{"formula": "In₄GeTe₅", "sg": "I4/m, No. 87", "xc": "r2SCAN+rVV10", "formation enthalpy [eV atom⁻¹]": -0.31}
{"formula": "Al4GeSiAs4", "sg": "R3m", "xc": "hybrid DFT (HSE06)", "formation enthalpy [eV atom⁻¹]": -0.46}
{"formula": "Ba₂Te₇O₁₆", "sg": "P1, No. 1", "xc": "DFT (r2SCAN)", "formation enthalpy [eV atom⁻¹]": -1.43}
{"formula": "In₄Ge₄O₁₃F", "sg": "Imm2, No. 44", "case": "spin-paired calculation", "xc": "DFT (r2SCAN)", "formation enthalpy [eV atom⁻¹]": -1.81}
{"formula": "CaZr₂O₅", "sg": "P2₁/c, No. 14", "xc": "hybrid DFT (HSE06)", "formation enthalpy [eV atom⁻¹]": -3.44}
{"formula": "LiTi₄O₅", "sg": "I4/m, No. 87", "xc": "DFT (r2SCAN)", "formation enthalpy [eV atom⁻¹]": -2.73}
{"formula": "Ta₃Bi₁₃H₄", "sg": "Pmma, No. 51", "xc": "DFT (r2SCAN)", "formation enthalpy [eV atom⁻¹]": 0.02}
{"formula": "K₅O", "sg": "Pmmn, No. 59", "xc": "DFT (r2SCAN)", "formation enthalpy [eV atom⁻¹]": -0.56}
{"formula": "Ru2Ir3Be", "sg": "P4/mmm", "xc": "DFT (r2SCAN)", "formation enthalpy [eV atom⁻¹]": -0.20}
{"formula": "Lu₄Zr₃O₁₂", "sg": "P1̄, No. 2", "xc": "r2SCAN+rVV10", "formation enthalpy [eV atom⁻¹]": -3.88}
{"formula": "Mg3Al2N4", "sg": "C2/c", "xc": "r2SCAN+rVV10", "formation enthalpy [eV atom⁻¹]": -1.19}
{"formula": "RbHg₃Cd₃GeAs₃S₁₂", "sg": "R3, No. 146", "xc": "DFT (r2SCAN)", "formation enthalpy [eV atom⁻¹]": -0.46}
{"formula": "Sn₂GeS₆", "sg": "P3̄1m, No. 162", "xc": "HSE06+D3", "formation enthalpy [eV atom⁻¹]": -0.43}
{"formula": "Sr₂GeB₂O₇", "sg": "P4̄2₁m, No. 113", "xc": "DFT (r2SCAN)", "formation enthalpy [eV atom⁻¹]": -2.73}
{"formula": "CuSi₂", "sg": "Fm3̄m, No. 225", "case": "spin-paired calculation", "xc": "DFT (r2SCAN)", "formation enthalpy [eV atom⁻¹]": 0.25}
{"formula": "GaBP₂", "sg": "P4̄m2, No. 115", "xc": "DFT (r2SCAN)", "formation enthalpy [eV atom⁻¹]": -0.27}
{"formula": "PbTi2SnW2O12", "sg": "C2", "xc": "DFT (r2SCAN)", "formation enthalpy [eV atom⁻¹]": -2.46}
{"formula": "Ca₇ZrN₆", "sg": "Ibam, No. 72", "xc": "DFT (r2SCAN)", "formation enthalpy [eV atom⁻¹]": -1.14}
{"formula": "Cu₂AuVSe₄", "sg": "P4̄2m, No. 111", "xc": "DFT (r2SCAN)", "formation enthalpy [eV atom⁻¹]": -0.48}
{"formula": "Al₂Ge₄O₉", "sg": "R3, No. 146", "xc": "hybrid DFT (HSE06)", "formation enthalpy [eV atom⁻¹]": -2.03}
{"formula": "2H-niobium(IV) selenide", "case": "spin-paired calculation", "xc": "r2SCAN+D4", "formation enthalpy [eV atom⁻¹]": -1.00}
{"formula": "BiInTe₂", "sg": "R3m, No. 160", "xc": "DFT (r2SCAN)", "formation enthalpy [eV atom⁻¹]": -0.25}
{"formula": "Mg₁₉BeSe₂₀", "sg": "P3m1, No. 156", "xc": "r2SCAN+rVV10", "formation enthalpy [eV atom⁻¹]": -1.42}
{"formula": "Te7S", "sg": "P3221", "xc": "r2SCAN+rVV10", "formation enthalpy [eV atom⁻¹]": 0.04}